| compound | case | theory | remark | result |
|---|---|---|---|---|
| HF-mediated Si–O bond hydrolysis in Si(OSiH3)3–OH (SiO2 cluster model) in water | 3 further explicit waters, etchant at 1 mol/L, associative path | ωB97M-V/C-PCM//B3LYP-D4 | this method missed its lab check | Gibbs free energy barrier at 25 °C (largest rise from the reactants or any preceding minimum) 89.6 kJ/mol; log10 of the per-bond transition state theory rate in s⁻¹ at 25 °C in 1 M etchant -2.9 |
| the aqueous cleavage of the Ge-N bond of GeF3-NHGe(OH)3 (a cluster model of the oxidised surface of a nitride of Ge) by F⁻ | 3 further explicit waters, etchant at 1 mol/L, associative path | ωB97M-V/C-PCM//B3LYP-D4 | this method missed its lab check | Gibbs free energy barrier at 25 °C (largest rise from the reactants or any preceding minimum) 46.8 kJ/mol; log10 of the per-bond transition state theory rate in s⁻¹ at 25 °C in 1 M etchant 4.6 |
| Si–N bond cleavage by HF together with H3O⁺ in the silicon nitride cluster model Si(NH2)(OH)2-NHSiH3 in aqueous solution | 3 further explicit waters, etchant at 1 mol/L, its parts already together, associative path | LC-ωPBE-D3(BJ)/SMD//B3LYP-D4 | this method missed its lab check; probably overstates the barrier, as another protonated group would leave first; rough, as its top isn't a saddle; ωB97M-V's Si-N barriers are far below those from measured etch rates | Gibbs free energy barrier at 25 °C (largest rise from the reactants or any preceding minimum) 30.6 kJ/mol; log10 of the Eyring rate constant per bond (s⁻¹) at 25 °C and 1 M preassociated etchant 7.4 |
| aqueous Ti(OH)2F-OTi(OH)3 + F⁻ reaction (Ti–O cleavage, TiO2 cluster model) | 3 further explicit waters, etchant at 1 mol/L, an alternative to the lowest path found, a path on which the metal first binds the new group | PBE0-D3(BJ)/SMD//B3LYP-D4 | this method missed its lab check; the metal has fewer neighbors than in many solids, so may react far more easily than its film; the metal may hold too few waters; ωB97M-V's barriers on metals are below measured ones; forms with a further bridge, which can be much lower, were left out | Gibbs free energy barrier at 25 °C (largest rise from the reactants or any preceding minimum) 67.4 kJ/mol |